Simulation summary

aqueous [WO2F3(OH)]³⁻, octahedral, doublet
functional: B3LYP-D4/C-PCM with 12 explicit outer waters
average W–F bond length: 2.086 Å
mean W=O distance: 1.818 Å
mean bond length ⟨W–OH⟩: 2.039 Å
number of solute–H···OH₂ hydrogen bonds to the outer waters: 1
number of hydrogen bonds donated to the solute by outer-shell water molecules: 11

Rh (Fm-3m), cleavage through a sheet of In on Rh sites in the (111) plane, 4.0 In per nm² or 1 per 4 primitive cells of the plane, neutral cell, cut between atomic planes 2.19 Å apart
functional: DFT-r2SCAN
remark: r2SCAN probably overstates the clean faces' magnetism
rigid decohesion energy at an opening of 0.25 Å: 0.394 J/m2
rigid decohesion energy at an opening of 0.45 Å: 0.977 J/m2
rigid decohesion energy at an opening of 0.65 Å: 1.578 J/m2
rigid decohesion energy at an opening of 0.9 Å: 2.234 J/m2
rigid decohesion energy at an opening of 1.4 Å: 3.139 J/m2
rigid decohesion energy at an opening of 2.2 Å: 3.781 J/m2

ZnTe (space group F-43m) doped with 5.6×10²⁰ cm⁻³ As occupying 3.12% of the Te sublattice, periodic dopant array, charge state q = 0, cell fixed to the undoped r2SCAN+rVV10 lattice, no SOC
functional: LAK on r2SCAN geometries
remark: not checked against measurements
depth of the Fermi level below the VBM: 0.153 eV
energy difference between the conduction band edge and the Fermi level (Ec − EF): 2.231 eV

P-for-Ta substitution in amorphous Cu50Ta50, mean of the per-site values
functional: RPBE on r2SCAN geometries
remark: the same calculation in r2SCAN missed its lab check; a learned potential made the glass; some hops differ from the host atom's; only 1 site gave a value; sites were chosen for an easy hop of the host's atom
relative activation energy for vacancy hopping vs Ta (barrier difference less binding): 0.50 eV